formula & system & method & remark & result \\
\hline
amorphous 4:2:3 indium-gallium-zinc oxide & O atom (bonded to 1 In and 3 Zn; 3.41 Å from the defect) at interstitial H (charge +1; as a hydroxyl; nearest metals Zn at 2.3 Å, Zn at 2.6 Å, Zn at 2.7 Å, In at 2.8 Å and In at 2.8 Å) & HSE06 on r2SCAN geometries & such values missed their lab check; a learned potential made the glass & NQCC C_Q for ¹⁷O 3.10 MHz \\
amorphous In2O3 & O atom (bonded to 3 In; 2.91 Å from the defect) at an O vacancy (charge +2; the missing O was bonded to 4 In; nearest metals In at 2.2 Å, In at 2.4 Å, In at 2.4 Å, In at 2.7 Å and In at 4.0 Å) & r²SCAN & such values missed their lab check; a learned potential made the glass & NQCC C_Q for ¹⁷O 6.35 MHz; quadrupole asymmetry parameter η 0.70 \\